Computed values

With r2SCAN, we obtain for Ti2PdNiZn2In2 in P-4m2 a lattice constant a of 4.440 Å, a c-axis length of 6.371 Å, a D_calc of 8.212 g/cm^3 and a mean nearest-neighbor separation of 2.713 Å.